* GaIn2O6Sc [Cm, monoclinic], neutral H interstitial, 30-atom cell, from the pure elements: PBEsol formation energy 0.30 eV
* Ga3Mg3Pd2Rh [P-62m, hexagonal], neutral Mg vacancy defect, 27-atom cell, from the pure elements: MS0 (remark: doubtful: it includes the strain energy of another functional's geometry) formation energy 1.97 eV
* B3CoFeNi [Pm, monoclinic], neutral Co-on-Fe antisite (site 1 of 2), 48-atom cell, from the pure elements: r2SCAN (remark: doubtful) formation energy -0.04 eV
* AuCo4Nb [F-43m, cubic], neutral Nb-on-Au antisite, 24-atom cell, from the pure elements: PBEsol formation energy -0.65 eV
* Al5As5InSb [Cm, monoclinic], neutral Sb-on-As antisite (site 5 of 5), 36-atom cell, from the pure elements: LDA (remark: doubtful: it includes the strain energy of another functional's geometry) formation energy 0.58 eV
* Al8CoHf2 [P4/mmm, tetragonal], neutral Al vacancy defect (site 3 of 3), 33-atom cell, from the pure elements: optB86b-vdW (remark: doubtful: it includes the strain energy of another functional's geometry) formation energy 1.83 eV
* Fe2Ni3Pt3 [Pmmm, orthorhombic], neutral H interstitial, 32-atom cell, from the pure elements: r²SCAN+rVV10 (remark: doubtful: it includes the strain energy of another functional's geometry) formation energy 0.49 eV
* half-Heusler HfRuSb, neutral Sb-on-Ru antisite, 24-atom cell, from the pure elements: PBEsol formation energy 0.85 eV
* AgPt2Se4 [P2/m, monoclinic], neutral Pt vacancy defect (site 2 of 3), 28-atom cell, from the pure elements: LAK (remark: doubtful: it includes the strain energy of another functional's geometry) formation energy 2.36 eV
* C6Hf3NbTa2 [P-3m1, trigonal], neutral Ta-on-Hf antisite (site 2 of 2), 36-atom cell, from the pure elements: HSE06 (remark: doubtful: it includes the strain energy of another functional's geometry) formation energy 0.78 eV
* Cd7S3SeTe3 [R3m, rhombohedral], neutral Cd vacancy defect (site 7 of 7), 42-atom cell, from the pure elements: HSE06 (remark: doubtful: it includes the strain energy of another functional's geometry) formation energy 4.40 eV
* CHf2N3Nb2 [P4/mmm, tetragonal], neutral Nb vacancy defect, 32-atom cell, from the pure elements: MACE-MPA-0 (machine-learned potential) formation energy 1.68 eV
* CdO6Sb2 [P-31m, trigonal], neutral Sb vacancy defect, 27-atom cell, from the pure elements: MACE-MPA-0 (machine-learned potential) formation energy 12.37 eV
* Co3Cu3S8 [R-3m, rhombohedral], neutral Cu-on-Co antisite, 28-atom cell, from the pure elements: rVV10 (remark: doubtful: it includes the strain energy of another functional's geometry) formation energy 1.64 eV
* AlBaSi2Zn [I-4m2, tetragonal], neutral Si vacancy defect, 25-atom cell, from the pure elements: r2SCAN formation energy 1.00 eV
* Sc3Rh2Ag [P4/mmm], neutral Ag vacancy, 24-atom cell, from the pure elements: PET-OMAD-S (machine-learned potential) formation energy 1.31 eV